Computed values

Mg₃TaN₃ in Cmcm, +2% biaxial strain in the (100) plane, other dimensions held; HSE12; theoretical band gap: 0.29 eV
D022 TiAl₃ in I4/mmm; PBEsol+DMFT; theoretical band gap: 0.00 eV [lab value: TiAl3 (phase not stated): band gap 0 eV (metallic, no gap)]
BeTe in F4̄3m, -1.5% uniaxial strain along [001]; N12-SX; theoretical band gap: 2.56 eV [lab value: unstrained BeTe (F-43m): band gap 2.8 eV]
ZrNiCuZn in F-43m, on the lattice of TiNiCuZn; HISS; theoretical band gap: 0.00 eV
ZnZrTa in Cmme, on the lattice of MgZrTa; HSE12; theoretical band gap: 0.00 eV
theta-Al₂O₃, +2% biaxial strain in the (001) plane, other dimensions held; CAM-B3LYP; theoretical band gap: 9.64 eV [lab value: unstrained Al2O3 (θ, C2/m): band gap 7.4 eV]
Co₅Al₄Si in P4/mmm; DFT-HSE06; theoretical band gap: 0.00 eV
GaAl4BAs6 in Cm, on the lattice of GaAl4BP6; LC-ωPBE; theoretical band gap: 5.82 eV
H2GaCl5 in P1; GW (G0W0 from r²SCAN); theoretical band gap: 7.91 eV
InBi in P4₂/mnm; M06-2X (remark: doubtful: the run may have ended in a false, metastable or unconverged electronic or spin state); theoretical band gap: 1.09 eV
Ba₂NiCuAs₂ in P6̄m2, on the lattice of Ba2NiAuAs2; r²SCAN+rVV10; theoretical band gap: 0.00 eV
YAsV₂O₈ in I4̄m2; DFT-HSE06; theoretical band gap: 3.93 eV
Zr6WPt in I4/mmm, at 1.5 GPa; DFT (LDA); theoretical band gap: 0.00 eV
MoSiGe in P3₂12; DFT-HSE06; theoretical band gap: 0.49 eV
TaVWRu in P4mm; HSEsol; theoretical band gap: 0.00 eV
Co2HfGa in P4/mmm, -3% biaxial strain in the (001) plane; DFT-HSE06; theoretical band gap: 0.00 eV
TiTe₂Se in P2₁/m; rVV10; theoretical band gap: 0.00 eV
CuCd₂GaS₄ in I4̄; DFT-r2SCAN; theoretical band gap: 0.97 eV
ScIn₂AlO₆ in C2/m; DFT-PBEsol; theoretical band gap: 1.58 eV
Ga₂Al₂BAs₅ in R3m, +1.5% biaxial strain in the (10-10) plane, other dimensions held; DFT-HSE06; theoretical band gap: 0.73 eV
MoNb₅N₆ in P6̄2m; r²SCAN+D3(BJ); theoretical band gap: 0.00 eV
TaWRu₄Pt₂ in I4/mmm; DFT (LDA); theoretical band gap: 0.00 eV
HfSiO₄ in I4₁/amd, -1% uniaxial strain along [110]; RS-DDH+SOC; theoretical band gap: 8.19 eV [lab value: unstrained HfSiO4 (amorphous): band gap 6.0 eV]
Y₂PdNiAl₄ in Amm2; AM05; theoretical band gap: 0.00 eV
LaTi₂Zn in P4/mmm, on the lattice of LaSc2Zn; DFT-HSE06; theoretical band gap: 0.00 eV
AgHS in Aem2, +1.5% biaxial strain in the (100) plane, other dimensions held; SCAN; theoretical band gap: 2.22 eV
VCu in P2₁/m; optB88-vdW; theoretical band gap: 0.00 eV
KTlS in P3m1, on the lattice of RbTlS; DD-r²SCANH; theoretical band gap: 2.69 eV
In2Ga5Sb4As3 in Cm; HSEsol; theoretical band gap: 0.57 eV
ordered Si₀.₇₅Ge₀.₂₅ in C2/m; DFT-HSE06; theoretical band gap: 0.82 eV
BaZrIr in P4/nmm; optB88-vdW; theoretical band gap: 0.00 eV
Be₂AsN₃ in Cmc2₁; TASK; theoretical band gap: 4.78 eV